[transition-state theory on r²SCAN+rVV10] methylated amorphous SiO2 (a model of SiOCH), with 2.8 Si-CH3 and 1.4 OH per nm², 1,2,4-triazole adsorbed, 1.45 nm² cell (remark: not checked against measurements; one patch of a glass that a learned potential made; the slab may have a lower form): Arrhenius activation energy of molecular desorption at 250 °C = 0.89 eV, log₁₀ of the Arrhenius prefactor for desorption of the intact molecule, in s⁻¹, at 250 °C = 17.3, 150 °C rate constant for desorption as the intact molecule, as log10(k/s⁻¹) = 6.6, 250 °C rate constant for desorption as the intact molecule, as log10(k/s⁻¹) = 8.7, 350 °C rate constant for desorption as the intact molecule, as log10(k/s⁻¹) = 10.0, 450 °C rate constant for desorption as the intact molecule, as log10(k/s⁻¹) = 11.0
[transition-state theory on r²SCAN+rVV10] amorphous HfO₂ with 6.7 OH/nm², tricarbonyl(trimethylenemethane)ruthenium adsorbed on a full inhibitor layer of ethanol (bound by EtOH + OH* → C2H5O* + H2O; 5.9 per nm²), less one molecule per cell,, 1.19 nm² of surface per supercell (remark: not checked against measurements; one patch of a glass that a learned potential made; with estimated vibrations): Arrhenius activation energy of molecular desorption at 250 °C = 0.56 eV, log₁₀ of the Arrhenius prefactor for desorption of the intact molecule, in s⁻¹, at 250 °C = 17.6, 150 °C rate constant for desorption as the intact molecule, as log10(k/s⁻¹) = 10.9, 250 °C rate constant for desorption as the intact molecule, as log10(k/s⁻¹) = 12.2, 350 °C rate constant for desorption as the intact molecule, as log10(k/s⁻¹) = 13.0